DFT results

[TASK] LiHgPO4 (P-421m, tetragonal): calculated TASK lowest direct band gap minus fundamental band gap = 0.65 eV
[r2SCAN, from the optical spectrum] Nd2Cu2Cd (Cmmm): intraband plasma frequency = 3.85 eV
[HSE06] BaAg2SiS4 (I222, orthorhombic): smallest HSE06 direct gap between the first and second conduction bands near the band edge (up to 5 eV) = 1.35 eV
[HSE06] Li3YS3 (R-3, rhombohedral): calculated min. direct gap = 4.32 eV
[r2SCAN+rVV10] CdZnSn2As4 (I-4, tetragonal): lattice thermal conductivity along the most conductive direction at 300 K (BTE, r2SCAN) = 10.17 W/(m·K)
[G0W0 with spin-orbit coupling] Ba3Ti3O6(BO3)2 (P31m): calculated energy band gap = 4.65 eV
[r2SCAN, at 300 K with vibrations] Sr6ZrO8 (Fm-3m, cubic): V(300 K) from r2SCAN with phonon contributions = 17.62 A^3/atom
[r2SCAN linear response, Monte Carlo] MnNi7 (Fm-3m, cubic), transition: Curie: TC from linear-response Jij = 987 K
[Boltzmann equation in r2SCAN, with Ga's mass set to 114.8] Gd3GaO6 (R-3, rhombohedral), temperature: 300, mass of: Ga, mass: 114.8 (remark: without scattering by spins): κL along b at 300 K (r2SCAN, phonon BTE, modified mass for one element) = 6.32 W/(m·K), r²SCAN Boltzmann transport lattice thermal conductivity κ_lat along c at 300 K with an artificial mass for one element = 5.40 W/(m·K)
[Eliashberg theory (on r2SCAN's linear response, with PBEsol's spin-orbit correction)] NiAs-type IrSn (P63/mmc, hexagonal): Sommerfeld coefficient γ (r2SCAN, SOC-corrected where applicable) = 2.69 mJ/(mol K²), anisotropic Eliashberg Tc (r2SCAN, with any spin-orbit correction) = 0.0 K, electron-phonon coupling constant = 0.39, Tc (isotropic Migdal–Eliashberg) = 0.0 K, electron–phonon coupling constant times mean square phonon energy (r2SCAN, including any spin–orbit correction) = 59 meV², logarithmic average phonon frequency ω_log in r2SCAN, including any spin-orbit correction = 9.7 meV
[strained cells' stresses (r2SCAN+rVV10)] Rb3SeS2 (P-62m, hexagonal): longitudinal elastic stiffness given to AMSET = 29 GPa
[r2SCAN+U] BaSr2Y2Cu2PtO10 (Cm, monoclinic): cell volume per atom = 13.8 A^3/atom
[r²SCAN] (0001)-oriented Zr5GaSb3 surface (P63/mcm, hexagonal): E_vac − EF = 3.46 eV
[G0W0@r2SCAN, with spin-orbit coupling where it matters, averaged at 300 K, over all directions] BaS3 (P-421m, tetragonal): avg. mh* at the G0W0 level = 1.717 mₑ
[r2SCAN+rVV10] MgCd4TeS4 (I-4, tetragonal): cell volume per atom = 26.1 A^3/atom
[DD-RSH-CAM with spin-orbit coupling] YZnPO (R-3m, rhombohedral): calculated DD-RSH-CAM minimum direct gap minus fundamental gap = 0.05 eV